Calculated properties

GW (G0W0@r2SCAN) predicts that Ba2GeO2S2 (No. 11) has a calculated Eg of 4.77 eV.
r²SCAN gives La2AgAuO4 (No. 2) a calculated Eg of 2.08 eV.
HSE06 predicts that ZnSn2Se3 (No. 139) has a calculated Eg of 0.00 eV.
PBE0 predicts that Ca2B2SiO7 (No. 113) (ε = +2% along [100], all other strain components zero) has a calculated Eg of 8.24 eV.
r2SCAN+rVV10 predicts that CrCu5 (No. 65) has a calculated Eg of 0.00 eV.
SCAN gives ordered Hg0.2Zn0.8Te (No. 160) (+2% uniaxial strain parallel to [0001]) a calculated Eg of 0.42 eV.
HSE06 predicts that TaAl6 (No. 12) has a calculated Eg of 0.00 eV.
HSE06+D3(BJ) predicts that Tl2O (No. 166) has a calculated Eg of 1.04 eV.
GW (G0W0@HSE06) gives ordered CuInTe1.5S0.5 (No. 5) (+0.8% uniaxial strain parallel to [001]) a calculated Eg of 0.97 eV.
r2SCAN+D3(BJ) gives C4H11NO2Te (No. 31) (at 3 GPa) a calculated Eg of 2.89 eV.
HSE06 gives Ba3Gd2Se6 (I4/mmm) a calculated Eg of 2.11 eV.
HISS gives Ta5WMn4 (P4/mmm) (at 3 GPa) a calculated Eg of 0.00 eV.
HSE06 predicts that B20 CrGe (No. 198) (ferromagnetic alignment) has a calculated Eg of 0.00 eV.
WC gives BaBiN3 (No. 221) a calculated Eg of 0.00 eV.
HSE06 gives alpha-WSnO4 (shear strain of +3.6% between the [010] and [001] directions) a calculated Eg of 2.16 eV. In experiments on unstrained WSnO4 (α, orthorhombic, Pnna), the band gap is 1.7 eV.
LDA gives NaHg2GaSe3S (No. 8) (lattice fixed to that of AgHg2GaSe3S) a calculated Eg of 0.57 eV.
LDA predicts that AuAlGeSe4 (I-4) (on the lattice of AuAlSiSe4) has a calculated Eg of 0.82 eV.
HSE06 predicts that Ti2MnRh2AuGa2 (No. 115) has a calculated Eg of 0.00 eV.
r²SCAN predicts that CoRh6Ni (No. 139) (lattice fixed to that of CoRh6Pt) has a calculated Eg of 0.00 eV.
r2SCAN+D3(BJ) gives C4H6 (No. 12) a calculated Eg of 5.22 eV.
HSE06+D3 predicts that C5H8Te3 (No. 15) (at 4 GPa) has a calculated Eg of 1.03 eV.
HSE06 gives ordered Zr2Te2.5S0.5 (No. 12) (+3% (010) biaxial strain) a calculated Eg of 0.00 eV.
LDA predicts that VCu3 (No. 194) (lattice fixed to that of VPd3) has a calculated Eg of 0.00 eV.
LDA gives C10Cl4N4S4 (No. 14) a calculated Eg of 1.70 eV.
evGW0@r2SCAN gives BiNS2F6 (No. 65) (shear strain of +0.75% between the [100] and [010] directions) a calculated Eg of 5.61 eV.
HSE06 gives NiFe3O6 (No. 65) (-1.5% uniaxial strain parallel to [001]) a calculated Eg of 0.00 eV.
HISS predicts that Ni5GeAs (No. 123) has a calculated Eg of 0.00 eV.
HSE06 predicts that CaAg2GeS4 (No. 121) (ε = -1.5% along [001], all other strain components zero) has a calculated Eg of 1.09 eV.
HSE06 predicts that InGaAl8As4P6 (Pm) (+0.75% biaxial strain in the (001) plane) has a calculated Eg of 2.11 eV.
HSE06 gives Bi2Se3 (No. 11) a calculated Eg of 1.46 eV. Experimentally, Bi2Se3 (phase not stated) has a band gap of 0.3 eV (direct).
GLLB-SC gives Mg5HgSSe5 (R3) a calculated Eg of 3.40 eV.
MS1 gives stannite-type Cu2ZnGeSe4 a calculated Eg of 0.00 eV. Experimentally, Cu2ZnGeSe4 (phase not stated) has a band gap of 1.57 eV (300 K, direct, average or recommended value).